Calculated properties

Cs2CrI3Br (space group Fmm2) by r²SCAN+U => mean atomic volume 51.0 A^3/atom